Formula & System & Functional & Remark & Theoretical mean energy of the majority-spin impurity band in the gap (above the valence band edge) [eV] & Theoretical bottom of the majority-spin impurity band in the gap (above the valence band edge) [eV] & Theoretical top of the majority-spin impurity band in the gap (above the valence band edge) [eV] & Filling of the majority-spin impurity band in the gap [%] & Share on F of the majority-spin impurity band in the gap [%] & Share on F's neighbors of the majority-spin impurity band in the gap [%] \\
\hline
2H-phase MoSe2 (P63/mmc) with 2.08% F-for-Se substitution (dopant concentration 6.7×10²⁰ cm⁻³) & bulk layered crystal, periodic neutral dopants, undoped r2SCAN+rVV10 lattice, site symmetry m, no SOC & LAK on r2SCAN+rVV10 geometries & not checked against measurements; another form is close in energy, and other methods may prefer it & 0.25 & 0.21 & 0.27 & 100 & 5 & 60 \\